Calculated properties

formula; symmetry; case; functional; remark; result; expt.
Ca5VP4; P21/m; -; r2SCAN meta-GGA; -; formation enthalpy -1.2 eV per atom; -
BiRuO5; C2/c; -; r²SCAN+rVV10; -; "maximum on-site magnetic moment 0.33 μ_B; magnetic polarization J 0.00 T; energy of the lowest non-ferromagnetic order relative to the ferromagnetic state -7 meV per magnetic atom"; -
Ti₂CrFe₂Ga; C2/m; -; r2SCAN meta-GGA; -; formation enthalpy -0.2 eV per atom; -
VOI; Pmmn; -; r2SCAN meta-GGA; -; magnetization μ_0M (r2SCAN) 0.00 T; -
Li2Ca5As2S3; R-3m; -; r²SCAN+rVV10; -; mean atomic volume 22 Å3/atom; -
Ti₂AuGa; Cmcm; -; r2SCAN meta-GGA; -; mean atomic volume 16 Å3/atom; -
Ca3SnO4; P21/c; -; r2SCAN meta-GGA; -; "ρ_calc 3.85 g/cc; E_hull (compound itself excluded from the hull) 103 meV/atom; cohesive energy 5.31 eV per atom"; -
Ni3ScF15; R32; -; r2SCAN meta-GGA; -; formation enthalpy -2.1 eV per atom; -
rock-salt LiCl; Fm3̄m; -; r²SCAN+rVV10; -; "modulus of elasticity in shear 26 GPa; tensile modulus 62 GPa"; shear modulus 19.23 GPa (rock salt, 295 K, Hill average of measured single-crystal constants, ultrasonic pulse), Young's modulus 47.97 GPa (NaCl structure, polycrystal, 298 K, Voigt-Reuss-Hill average of single-crystal constants, from single-crystal elastic constants)
Hf₂Se₅; P2₁/m; -; r²SCAN+rVV10; -; formation enthalpy -1.3 eV per atom; -
GaTaO2; P21/m; -; r2SCAN meta-GGA; -; total magnetic moment per atom 0.0 Bohr magnetons per atom; -
In₂VTe₄; P3̄m1; start: r²SCAN; DFT (r²SCAN); -; band gap of the r2SCAN starting point for G0W0 0.60 eV; -
Sn₂WO₇; P2₁/c; -; r²SCAN+rVV10; -; "ρ_calc 7.51 g/cc; E_hull (compound itself excluded from the hull) 32 meV/atom; cohesive energy 5.60 eV per atom"; -
LiBa₄MnW₂O₁₂; P3m1; element: Mn; PBEsol+U+V (U and V by linear response); -; PBEsol+U+V max. site moment 4.20 μ_B; -
CuNiRu2O6; R3; -; r²SCAN+U; -; total magnetic moment per atom 0.3 Bohr magnetons per atom; -
CuSeS3; P3m1; -; r²SCAN+rVV10; -; formation enthalpy 0.0 eV per atom; -
Ca₄TiO₅; C2/m; -; r2SCAN meta-GGA; -; mean atomic volume 14 Å3/atom; -
Sc2Fe3Ge2Si3; P4/mnc; -; r2SCAN meta-GGA; the magnetic order is undecided; total magnetic moment per atom 0.0 Bohr magnetons per atom; -
VWSn₂; Pmma; -; r2SCAN meta-GGA; -; formation enthalpy 0.0 eV per atom; -
Zn₂Sn₂As₃P; C2; -; r²SCAN+rVV10; -; total magnetic moment per atom 0.0 Bohr magnetons per atom; -
CrTiO₄; Cmmm; -; r2SCAN meta-GGA; -; total magnetic moment per atom 0.3 Bohr magnetons per atom; -
HfI2Br; C2/m; gap: HSE06, wavelength: 589, thickness: 500; r2SCAN meta-GGA; -; computed Kane energy at the minimum direct band gap 0.02 eV; -
Ca₄SnO₅; P2₁/m; -; r2SCAN meta-GGA; -; "ρ_calc 3.94 g/cc; E_hull (compound itself excluded from the hull) 69 meV/atom; DOS at the Fermi level 0.03 per eV per atom"; -
Ba₃Sr₄Gd₃Lu₃NiTe₁₂; R3; -; r2SCAN meta-GGA; -; computed band gap 0.3 eV; -